First-principles data

According to PBEsol ΔSCF on r2SCAN+rVV10 geometries, a surface Ru atom (bonded to H and 9 Ru, and to C of the adsorbate; 0.1 Å above the adsorbate-free surface's top heavy atom; one of 3 alike) beside reacted Ru(EtCp)2 (split into C14H16Ru (on Ru) and 2 × H (on Ru)) on clean Ru(0001) (coverage = 0.99/nm2) (remark: its lab check passed, but had no case like this; other products may be lower) has a Ru 3d5/2 binding energy (referenced to the Fermi level, calibrated to one measured line) of 279.81 eV and a Ru 3d5/2 CLS relative to the substrate component of -0.18 eV.